r²SCAN+rVV10 gives BaAc2GeSe2 (P63/mmc) a formation energy of -1.77 eV per atom. vdW-DF3-opt2 predicts that W7Te2S12 (Cm) has a volume of 19.2 Å³ per atom. DFT (r2SCAN) predicts that hexagonal Be2 Hf1 (P6_3/mmc) has a formation energy of -0.20 eV per atom. DFT (r2SCAN) predicts that a neutral Ni vacancy in TaNiPt (Ama2) (Ni-rich) has a formation energy of 1.57 eV. r²SCAN+rVV10 gives tetragonal Be1 S5 Zn4 (I-4m2) a bulk modulus of 85 GPa. G0W0 with spin-orbit coupling predicts that triclinic Bi15 F32 O8 Tl1 (P1) has a calculated band gap of 4.70 eV. r²SCAN+D4 predicts that orthorhombic vanadium pentoxide (Pnma) has a shear modulus of 34 GPa and a Young's modulus of 83 GPa. RPBE predicts that the (001) surface of Ti3WAl2Si6 (Cm) (slab: large) has an adsorption energy of CO by RPBE of -1.06 eV. hybrid DFT (HSE06) gives CdF2·2H2O (C2221) a calculated least direct gap of 5.73 eV. DFT (r2SCAN) gives tetragonal Sb1 Si1 Ti1 (P4/nmm) a shear modulus of 98 GPa and a Young's modulus of 229 GPa. hybrid DFT (HSE06) predicts that Ba2ZnWO6 (P-3m1) has a calculated least direct gap of 4.40 eV. r²SCAN, with faces that a learned potential relaxed and DFT didn't predicts that hexagonal Ru1 Te2 Tm6 (P-62m) (face: (0 0 1)) has a formation energy of a 5 nm particle, from slabs that a learned potential relaxed and DFT didn't of -0.643 eV per atom. DFT (r2SCAN) gives interstitial H in Ir32ZnAl31 (R3m) a binding energy of one added H atom of -1.03 eV and a volume that one added H atom takes up of 4.0 Å³. r²SCAN+U, scaled to measurement predicts that rhombohedral Mg4 Se5 Zn1 (R3m) has an energy of Mn²⁺'s emission from r2SCAN+U of 2.34 eV. hybrid DFT (HSE06) predicts that monoclinic Al2 Ge1 O5 (C2/c) has a calculated least direct gap of 6.16 eV and a calculated band gap with spin-orbit coupling of 6.14 eV. DFT (r2SCAN) gives rhombohedral Hf5 N6 Na2 (R-3m) a volume of 13.4 Å³ per atom. r²SCAN+rVV10 predicts that MgMoN2 (P63/mmc) has a formation energy of -1.13 eV per atom. DFT (r2SCAN) predicts that a H_i center in tetragonal B3 Hf1 O16 Si1 Ta3 (P-4m2) has a binding energy of one added H atom of -1.42 eV, a volume that one added H atom takes up of 5.7 Å³ and a change of the cell's net moment with one H atom added of 1 μB. NEVPT2 predicts that triclinic magnesium metasilicate (P-1) has an energy of Ni²⁺'s ³T2 band of 0.87 eV, an energy of Ni²⁺'s ³T1(F) band of 1.55 eV and an energy of Ni²⁺'s ³T1(P) band of 3.20 eV. DFT (r2SCAN) gives cubic Br1 Cu1 S4 Zn4 (P2_13) a shear modulus of 27 GPa and a Young's modulus of 70 GPa. hybrid DFT (HSE06) predicts that trigonal Mg2 O9 Sc2 Ti2 (P-3c1) has a volume of 10.8 Å³ per atom. DFT (r2SCAN) predicts that rhombohedral Hf1 Os4 Sc2 Ta1 (R-3m) has a bulk modulus of 229 GPa. r²SCAN+rVV10 predicts that a neutral V_Cd center in orthorhombic Al12 Ba1 Cd4 S12 Se9 (Pmn2_1) (Cd-rich regime) has a formation energy of 0.55 eV. DFT (r2SCAN) gives tetragonal Na1 Rh2 Sn2 (P4/mbm) a density of 8.48 g/cm³, an energy above competing phases of 3 meV/atom, a cohesive energy of 4.14 eV/atom and a states at Fermi level of 0.28 per eV per atom.